Calculated properties

- ordered Zn0.25Hg0.75S in Amm2: Stillinger-Weber (force field) (remark: without LO-TO splitting) top optical phonon 511 cm⁻¹